Ca1 In2 La1 Pt4 (P-6m2); PBEsol+SOC; DOS within ~0.4 eV of EF: 0.447 states/eV per atom
C2 Hf3 N4 Ti3 (P3m1), zirconium substitutional on hafnium (Zr(Hf)) (site 3 of 3), 1 in 12; PBEsol; DOS within ~0.4 eV of EF: 0.313 states/eV per atom
infinite-layer SrCuO2 (P4/mmm), yttrium substitutional on strontium (Y(Sr)), 1 in 8; BEEF-vdW; DOS within ~0.4 eV of EF: 0.175 states/eV per atom
Ga1 Mg1 Rh1 (P31m), neutral rhodium vacancy (V(Rh)) (next to 6 Ga and 3 Mg), 27-atom cell; r2SCAN; DOS within ~0.4 eV of EF: 0.366 states/eV per atom
Ba2TaO4 (I4/mmm); HISS; DOS within ~0.4 eV of EF: 0.241 states/eV per atom
Au4 Ba2 Mg1 Si3 (P-4m2), neutral antisite magnesium on the silicon sublattice (Mg(Si)) (4-fold site), 40-atom cell; r2SCAN+SOC; DOS within ~0.4 eV of EF: 0.420 states/eV per atom
Ir3 Sc5 (P63/mcm), neutral scandium vacancy (V(Sc)) (3-fold site), 32-atom cell; r2SCAN; DOS within ~0.4 eV of EF: 0.695 states/eV per atom
Cu2 Mg4 Y1 (R-3m), neutral yttrium vacancy (V(Y)), 28-atom cell; HSE06; DOS within ~0.4 eV of EF: 0.388 states/eV per atom
Nb3Si2 (P4/mbm); r2SCAN+rVV10; DOS within ~0.4 eV of EF: 0.541 states/eV per atom
Ba1 Mg6 Sn2 (P4/mmm); r2SCAN; DOS within ~0.4 eV of EF: 0.298 states/eV per atom
Ag1 Zn2 Zr1 (Fm-3m), aluminum substitutional on zinc (Al(Zn)), 1 in 16; BLYP; DOS within ~0.4 eV of EF: 0.452 states/eV per atom
Pb1 Si3 (P-4m2), gallium substitutional on lead (Ga(Pb)), 1 in 8; optB88-vdW; DOS within ~0.4 eV of EF: 0.207 states/eV per atom